Calculations on CuNiRh in P3m1 with PBEsol (remark: without LO-TO splitting) yield a highest phonon wavenumber at q = 0 (without LO–TO splitting) of 272 1/cm.